SevenNet-l3i5 (machine-learned potential) predicts that orthorhombic Mg4STeSe2 [Amm2, No. 38] has an average volume per atom of 27.7 Å3/atom.